| formula | system | functional | remark | C11 (2D, monolayer) [N/m] | C12 (2D, monolayer) [N/m] |
|---|---|---|---|---|---|
| a bilayer of α-In2Se3-type In2Te3 (fourfold side down) on α-In2Se3-type In2Te3 (fourfold side up) sliding from AcBbA BcCaB to AcBbA CaAbC stacking | sites lettered from the bottom, anions in capitals | optB86b-vdW | not checked against measurements | 53.6 | 22.2 |
| two-layer WSSe stack with atomic planes S, W, Se, Se, W, S from bottom to top, under interlayer sliding from AbA BcB into AbA CaC stacking | under +2% biaxial strain, stacking listed bottom to top, anions in uppercase | LDA | not checked against measurements | 125.3 | 24.4 |